{"formula": "Mg6Tl3InGa6", "sg": "#5", "xc": "vdW-DF2", "remark": "doubtful: it includes the strain energy of another functional's geometry", "enthalpy of mixing ΔH_mix from the Immm end members Mg3In2Ga3 and Mg3Tl2Ga3 [meV per atom]": 3.028}